formula & symmetry & system & method & remark & result \\
\hline
indium aluminum gallium sulfide (In$_{2}$AlGaS$_{4}$) & C2 & - & PBEsol & doubtful & one-third of the trace of the high-frequency dielectric tensor 9.914; zero-frequency electronic refractive index (directional average) 3.149 \\
cadmium magnesium sulfide (CdMgS$_{2}$) & Pmn2$_{1}$ & -1.2% axial strain in the [001] direction & r²SCAN-L & - & total energy per atom referenced to zero strain 0.352 meV atom⁻¹; uniaxial stress (tension positive) -0.318 GPa \\
gold manganese zirconium selenide (Au$_{2}$MnZrSe$_{4}$) & Fmm2 & - & PBEsol+SOC & - & magnetic moment per atom 0.00 μ_B/atom \\
strontium copper nitride (SrCuN) & P4$_{2}$/mmc & - & PBEsol & - & heat of formation -0.49 eV atom⁻¹ \\
Sb$_{2}$Ti$_{4}$O$_{11}$ & C2/m & - & vdW-DF3-opt2 & doubtful & orientationally averaged effective hole mass (harmonic average) 2.624 mₑ \\
indium aluminum phosphide (InAl$_{2}$P$_{3}$) & P3m1 & under an applied pressure of 1 GPa & r2SCAN & - & V/N 21.9 Å³/atom \\
LiAgIn2Se2S2 & C2 & - & PBEsol & - & heat of formation -0.65 eV atom⁻¹ \\
Y$_{4}$AuZn$_{2}$Al intermetallic & R-3m & - & PBEsol & - & C33 141.2 GPa; C44 31.96 GPa; ν (Hill average) 0.294; longitudinal sound speed in the polycrystalline material 4.282 km s⁻¹; transverse acoustic velocity v$_{T}$ in polycrystalline form 2.314 km s⁻¹; Debye temperature (elastic) 273.5 K \\